DFT results

GeSe2 in non-crystalline form, reaction Ge-Se + HBr → Ge-Br + H-Se of one molecule with one Ge-Se bond, at one 2.51 Å bond picked as typical, with the attacked Ge bonded to 3 Se and 1 Ge, and the leaving Se to 3 Ge at angles of 105° and 111° to the bond by r2SCAN+rVV10 (remark: this method missed its lab check on reaction energies; a learned potential made the glass) → reaction free energy ΔG (T = 25 °C, p = 1 bar for each gas) 0.52 eV, reaction free energy ΔG (T = 400 °C, p = 1 bar for each gas) 1.06 eV, reaction free energy ΔG (T = 900 °C, p = 1 bar for each gas) 1.74 eV